Simulation summary

formula, space group, system, theory, DOS within ~0.2 eV of EF [states/eV per atom]
ZrVC2, C2/m, -0.8% uniaxial strain along [100], RPBE, 0.451
Ir3PdGe2Si2, Pm, -, DFT-PBEsol, 0.264